DFT results

| crystal | symmetry | system | functional | remark | result |
|---|---|---|---|---|---|
| Sn2GePb5 | Pmm2, no. 25 | (001) biaxial strain, ε = +1% | PBE | - | density of states within about 0.2 eV of the Fermi energy 0.231 states/eV per atom; elastic strain energy 0.951 meV per atom; half-trace of the in-plane stress tensor (compression negative) 0.352 GPa |
| InCuPtSn | F-43m, no. 216 | - | rSCAN | - | density of states within about 0.2 eV of the Fermi energy 0.477 states/eV per atom; Fermi velocity averaged over the Fermi surface 7.733 10⁵ m/s |
| PtMoS2Te2 | P-6m2, no. 187 | - | PBE+D3(BJ) | - | density of states within about 0.2 eV of the Fermi energy 0.564 states/eV per atom |
| La2PbSnO6 | P4/mmm, no. 123 | - | r2SCAN | doubtful | density of states within about 0.2 eV of the Fermi energy 0.608 states/eV per atom |
| Nb3Mo3Al2 | Pmm2, no. 25 | +1.6% [100] uniaxial strain, lateral dimensions fixed | PBEsol | - | density of states within about 0.2 eV of the Fermi energy 0.927 states/eV per atom; elastic strain energy 3.975 meV per atom; uniaxial stress σ (positive in tension) 5.280 GPa |
| AuZr2 | I4/mmm, no. 139 | - | r2SCAN | - | density of states within about 0.2 eV of the Fermi energy 0.439 states/eV per atom |
| PdNiGeSi | Pmc21 | - | PBEsol | - | density of states within about 0.2 eV of the Fermi energy 0.284 states/eV per atom |
| Fe2PtCo | I4/mmm | on the lattice of Fe2PtPd | PBE | - | density of states within about 0.2 eV of the Fermi energy 1.029 states/eV per atom; Fermi velocity averaged over the Fermi surface 3.137 10⁵ m/s; spin polarization ratio near the Fermi energy -68.64 %; largest local spin magnetic moment μ_spin 2.860 Bohr magnetons |